DFT results

According to PBEsol, tetragonal VLuYAsO8 [I-4m2, No. 119] has a bulk modulus B of 141 GPa. At the PET-MAD-S 1.6 (machine-learned potential) level, ScAuGaAl4 [P4/mmm] shows a bulk modulus B of 90 GPa. At the PET-OMAD-S (machine-learned potential) level, rhombohedral Zn4MgS5 [R3m, No. 160] shows a bulk modulus B of 71 GPa. At the PBEsol level, tetragonal Mg2PAt [I-42d, No. 122] shows a bulk modulus B of 32 GPa. At the PBEsol level, orthorhombic Pt3Au2La [Cmmm, No. 65] shows a bulk modulus B of 168 GPa. At the PBEsol level, monoclinic ScLu2S4 [Cm, No. 8] shows a bulk modulus B of 66 GPa. According to PET-MAD-S 1.6 (machine-learned potential), La3Ti3Al2C2 [Fmmm] has a bulk modulus B of 78 GPa. According to HSE06, Ca2Au2PSb [P3m1] has a bulk modulus B of 60 GPa.